Simulation summary

## amorphous In-Zn-O with In:Zn = 1:3, Zn atom (with a share of the trapped electrons; neighbours O at 1.98, 2.03 and 2.08 Å; nearest metal Zn at 2.86 Å; 4.31 Å from the defect) at interstitial H (charge -1; as a hydroxyl; nearest metals In at 2.4 Å, In at 2.5 Å, Zn at 2.6 Å, Zn at 2.8 Å and In at 3.0 Å)
LAK ΔSCF on r2SCAN geometries results
remark: not checked against measurements; a learned potential made the glass; it may ionize in a larger cell; metals trap two of the electrons, and in HSE06 such forms are almost never as stable as charge +1; without the cell's charged background, about 0.2 eV higher per unit of positive charge
ΔE_B(Zn 2p) with respect to the pristine-film Zn average: -0.31 eV

## amorphous In-Ga-Zn oxide (In:Ga:Zn = 3:1:2), Zn atom (neighbours O at 1.90, 1.90 and 1.94 Å; H at 1.84 Å; nearest metal Ga at 2.92 Å; 1.84 Å from the defect) at an O vacancy holding two H (charge +2; as one H on metal and a hydroxyl; the missing O was bonded to 1 In and 2 Zn; nearest metals Zn at 1.9 Å, Zn at 2.0 Å, In at 2.1 Å, In at 3.3 Å and Ga at 3.4 Å)
r2SCAN ΔSCF results
remark: not checked against measurements; a learned potential made the glass; without the cell's charged background, about 0.2 eV higher per unit of positive charge
ΔE_B(Zn 2p) with respect to the pristine-film Zn average: 0.43 eV

## amorphous Ga-Zn-O with Ga:Zn = 1:2, metal with a share of the trapped electrons at an O vacancy holding one H (charge -1; with two electrons trapped on metals)
r2SCAN ΔSCF results
remark: not checked against measurements; a learned potential made the glass; without the cell's charged background, about 0.2 eV higher per unit of positive charge; some sites may ionize in a larger cell; some sites include a lasting rearrangement of the glass; most sites are probably less stable than at charge +1
average Zn 2p binding energy shift of the 3 Zn atoms coordinated by 2 O, with respect to the Zn average in the defect-free film: 0.17 eV
average Zn 2p binding energy shift of the 21 Zn atoms coordinated by 3 O, with respect to the Zn average in the defect-free film: -0.14 eV

## amorphous In-Zn-O with In:Zn = 5:1, Zn atom (neighbours O at 1.91, 1.93, 1.96 and 2.15 Å; nearest metal Zn at 3.05 Å), quenched structure 6, no defects
r2SCAN ΔSCF results
remark: not checked against measurements; a learned potential made the glass
ΔE_B(Zn 2p) with respect to the pristine-film Zn average: -0.17 eV

## amorphous In-Zn-O with In:Zn = 1:2, Zn atom (neighbours O at 1.88, 1.91, 2.02 and 2.41 Å; nearest metal Zn at 2.77 Å; 2.28 Å from the defect) at an O vacancy (charge +2; the missing O was bonded to 2 In and 2 Zn; nearest metals Zn at 2.3 Å, Zn at 2.3 Å, In at 2.7 Å, In at 3.0 Å and Zn at 3.0 Å)
HSE06 ΔSCF on r2SCAN geometries results
remark: not checked against measurements; a learned potential made the glass; without the cell's charged background, about 0.2 eV higher per unit of positive charge
ΔE_B(Zn 2p) with respect to the pristine-film Zn average: 0.66 eV

## amorphous In-Zn-O with In:Zn = 1:1, Zn atom (with a share of the trapped electrons; neighbours O at 1.93, 2.04 and 2.14 Å; nearest metal In at 2.77 Å; 3.76 Å from the defect) at interstitial H (charge -1; as a hydroxyl; nearest metals Zn at 2.5 Å, Zn at 2.7 Å, In at 2.8 Å, In at 2.8 Å and In at 3.0 Å)
r2SCAN ΔSCF results
remark: not checked against measurements; a learned potential made the glass; it may ionize in a larger cell; metals trap two of the electrons, and in HSE06 such forms are almost never as stable as charge +1; without the cell's charged background, about 0.2 eV higher per unit of positive charge
ΔE_B(Zn 2p) with respect to the pristine-film Zn average: 0.41 eV

## In-Ga-Zn oxide (amorphous, 5:1:3 metal atomic ratio), nearest metal to an H on metal at an O vacancy holding one H (charge +1)
HSE06 ΔSCF on r2SCAN geometries results
remark: not checked against measurements; a learned potential made the glass; without the cell's charged background, about 0.2 eV higher per unit of positive charge; some sites include a lasting rearrangement of the glass
site-averaged Zn 2p CLS (6 Zn sites, site BE minus mean Zn BE in the defect-free film): 0.56 eV
ΔE_B(Zn 2p) relative to the Zn average in the defect-free film (minimum of 6 Zn sites): 0.35 eV
shift in Zn 2p core-electron binding energy (ΔCEBE) from the Zn average of the film without defects, maximum of 6 zinc sites: 0.83 eV

## amorphous InGaZnO4 (cooled at 3 K/ps), metal with a share of the trapped electrons at an O vacancy holding one H (charge -1; with two electrons trapped on metals)
LAK ΔSCF on r2SCAN geometries results
remark: not checked against measurements; a learned potential made the glass; without the cell's charged background, about 0.2 eV higher per unit of positive charge; most sites may ionize in a larger cell; most sites are probably less stable than at charge +1
site-averaged Zn 2p CLS (9 Zn sites, site BE minus mean Zn BE in the defect-free film): -0.14 eV
ΔE_B(Zn 2p) relative to the Zn average in the defect-free film (minimum of 9 Zn sites): -0.48 eV
shift in Zn 2p core-electron binding energy (ΔCEBE) from the Zn average of the film without defects, maximum of 9 zinc sites: 0.06 eV